Simulation summary

first transition state in the aqueous cleavage of the Si-O bond of SiF3-OZr(OH)3 (a cluster model of a silicate of Zr) by H3PO4, 3 further explicit waters, etchant at 1 mol/L, associative path; at this point: Si-O forms by B3LYP-D4/C-PCM → r(Si–O_leaving) 1.569 Å, absolute value of the imaginary frequency 57 cm⁻¹, r(Si–O, forming) 2.606 Å, ∠(incoming group···central atom–leaving group) 84 deg
cubic NiGa (Pm-3m, No. 221), decohesion between adjacent (100) planes, cut between atomic planes 1.44 Å apart, with Ga outermost on one side and Ni on the other by DFT-r2SCAN (remark: not checked against measurements; r2SCAN probably overstates the clean faces' magnetism) → Griffith work of fracture after relaxation in a 1×1 in-plane cell (both fracture surfaces together) 4.11 J m-2, rigid W_sep (both faces together, unrelaxed) 4.34 J m-2, ideal cleavage strength (rigid separation) 24.1 GPa, separation δ at maximum traction 0.65 Å, rigid separation energy per cut bond 0.37 eV
diamond (C), substitutional B atom next to a substitutional Be atom, charge -1, atom: Be with 3 C at 1.60 Å and 1 B at 2.02 Å, part of the defect by r2SCAN ΔSCF (remark: such values missed their lab check, which had only other elements; one k-point can split like atoms by about 0.3 eV) → Be 1s BE shift referenced to the beryllium-on-carbon defect with charge -2 2.97 eV
SiO2/4H-SiC (polar faces, model 3), C atom (bonded to 3 Si at 1.87 to 2.00 Å and 1 P at 1.90 Å; bonded to the added P; 1.3 Å into the 4H-SiC from the interface at the Si face (0001) of 4H-SiC) at a Si dangling bond (backed by three C) with P in place of the Si (charge 0; 0.5 Å into the 4H-SiC from the interface at the Si face (0001) of 4H-SiC) in a stack by PBEsol ΔSCF on HSE06 geometries (remark: atoms' shifts narrowly missed their lab check; one small model of the interface) → C 1s binding energy minus its average over interior sites of the 4H-SiC without the defect 0.45 eV, initial-state contribution to the C 1s core-level shift relative to the mean line position inside defect-free 4H-SiC 0.58 eV, C 1s CLS, final-state part (ref. mean line inside defect-free 4H-SiC) -0.13 eV
Ia-3 In2O3 with 9.5×10²⁰ P atoms/cm³ occupying 3.12% of the In positions, periodic array of neutral dopants, site beside 6 O, at the undoped r2SCAN lattice, site symmetry 2, no spin-orbit coupling by HSE06 on r2SCAN geometries (remark: not checked against measurements) → n/N_D 2, computed undoped host band gap 2.587 eV
clean ZrN(100) surface, ordered monolayer of the thiol C10H5F17S (R-SH → RS* + ½ H2, R = 1H,1H,2H,2H-perfluorodecyl), 2.73 molecules per nm², 2 per cell by rev-vdW-DF2 (remark: not checked against measurements) → per-molecule reaction energy ΔE_r (from the uncoated surface and gaseous reactant, ΔE_r < 0 favorable) -2.61 eV, SAM formation energy per area vs the unfunctionalized surface and gas-phase precursor (favorable when negative) -7.1 eV/nm², work function of the unfunctionalized surface 2.73 eV
hydroxylated α-Al2O3(0001) surface bearing 15.3 bridging OH per nm², reaction O-Ti(OiPr)3* + H2O → O-Ti(OH)(OiPr)2* + iPrOH (co-reactant's ligand exchange; following O-H* + Ti(OiPr)4 → O-Ti(OiPr)3* + iPrOH; the grafted Ti is bonded to one O and two OH of the surface), 1.37 nm² cell by r2SCAN+rVV10 → product bond length r(Ti–O) for the newly formed bond 1.88 Å
a-In–Ga–Zn–O with cation ratio In:Ga:Zn = 1:4:1, O atom (bonded to 3 Ga at 1.87 to 2.02 Å), defect-free, quenched sample 5 by LAK on r2SCAN geometries (remark: such values missed their lab check; a learned potential made the glass) → C_Q(¹⁷O) 4.76 MHz
initially bare GaAs(110), after adsorbing 0.7 HBr per nm², removal of one surface atom as GaBr(g), 1.35 nm² cell by RPBE//r2SCAN+rVV10 (remark: not checked against measurements; an upper bound) → energy of removal at the most favourable site found, using surface ligands where any are needed 1.44 eV
the fourth transition state in the aqueous cleavage of the Si-Si bond of SiH(SiH3)F-SiH3 (a cluster model of silicon) by NH2O⁻, 3 further explicit waters, etchant at 1 mol/L, associative path; at this point: H transfer by ωB97M-V/SMD//B3LYP-D4 → net atomic charge of the silicon centre from intrinsic atomic orbitals 1.25 e, IAO charge on the leaving Si -0.12 e
wurtzite ZnO with 8.33% Co on the cation sublattice, stress-free, one quasi-random Zn44Co4O48 cell by DFT-HSE06 (remark: not checked against measurements) → electromechanical coupling factor kt² 7.0 %
Pca2₁ HfO2 with 12.5% Ce on the cation sites, clamped to the polar phase's (111) plane at 0% biaxial strain, in its own lowest orientation, one quasi-random Hf28Ce4O64 cell by r2SCAN+rVV10 → cell volume normalised by the number of cation sites 34.18 Å³, average in-plane normal stress, (σ_1 + σ_2)/2, tension positive 0.4 GPa